Calculated properties

At the DFT-LDA level, Al4P3Sb (P3m1) shows a formation energy of -0.4 eV/atom. At the r2SCAN meta-GGA level, TaIrGe (F-43m) shows a formation energy of -0.7 eV/atom. According to DFT (PBEsol), Hf2Mo2C3N (Pmmm) has a formation energy of -0.6 eV/atom. According to LDA+SOC, ZrPtSe3Te (P3m1) (remark: doubtful: it includes the strain energy of another functional's geometry) has a formation energy of -0.8 eV/atom. According to HSE06 hybrid DFT, Pb4CdSnTe6 (P-3m1) has a formation energy of -0.4 eV/atom. According to DFT (PBEsol), GaAl2Sb3 (C222_1) has a formation energy of -0.1 eV/atom. According to DFT (PBEsol), Cs2K2NaLi3Te4 (Fmm2) has a formation energy of -1.0 eV/atom. According to r2SCAN-L, W10AgAu (C2/m) has a formation energy of 0.4 eV/atom. According to r2SCAN meta-GGA, ZrRuFeSi (F-43m) has a formation energy of -0.5 eV/atom. According to N12, Hf3Nb5Ru4 (I4/mmm) has a formation energy of -0.3 eV/atom. According to MS2, K4SiGeAs4 (I222) (remark: doubtful: it includes the strain energy of another functional's geometry) has a formation energy of -0.5 eV/atom. At the HSE06 hybrid DFT level, CrNi (P4/mmm) shows a formation energy of 0.8 eV/atom.